At the ωB97X-D3(BJ) level, the pre-reactive complex for gas-phase ligand exchange between Co(CH₂CHCH₂)(CO)₃ and AlH(CH₃)₂ to form CoH(CO)₃ and Al(CH₂CHCH₂)(CH₃)₂ (spin multiplicity 1) shows a distance between the Co and C atoms whose bond is broken in the reaction of 2.01 Å, a MBO of the Co–C bond that breaks in the reaction of 1.95, a distance between the Al and H atoms whose bond is broken in the reaction of 1.60 Å, a MBO of the Al–H bond that breaks in the reaction of 0.92, a r_Co–H (bond formed during the reaction) of 3.42 Å and a Mayer bond order for the cobalt–hydrogen bond established in the course of the reaction of 0.02.

At the ωB97X-D3(BJ) level, the transition state of the gas-phase reaction CoCp2 + Si(OCH3)(OSiH3)3 → Co(CH3O)Cp + Si(OSiH3)3(cyclo[CHCHCHCHCH]) (doublet path, step 1 of 2; second reactant: a molecular model of a methoxy group; surface modeled: silica) (remark: another of the model's groups binds in the highest saddle, which may lie too low; spin-contaminated) shows a distance between the Co and C atoms whose bond is broken in the reaction of 2.17 Å, a MBO of the Co–C bond that breaks in the reaction of 1.05, a distance between the Si and O atoms whose bond is broken in the reaction of 1.79 Å, a MBO of the Si–O bond that breaks in the reaction of 0.70, a r_Co–O (bond formed during the reaction) of 1.92 Å and a Mayer bond order for the cobalt–oxygen bond established in the course of the reaction of 0.44.

According to ωB97X-D3(BJ), the transition state of the gas-phase protolysis Co(EtCp)2 + CH3OH → Co(CH3O)(EtCp) + EtCpH (doublet path; EtCpH: 1-ethylcyclopentadiene) has a Co-C distance (breaking bond) of 2.18 Å, a Co-C Mayer bond order (breaking bond) of 0.93, a H-O distance (breaking bond) of 1.34 Å, a H-O Mayer bond order (breaking bond) of 0.30, a d(Co–O) of the forming bond of 1.89 Å and a BO_Mayer(Co–O) of the forming bond of 0.55.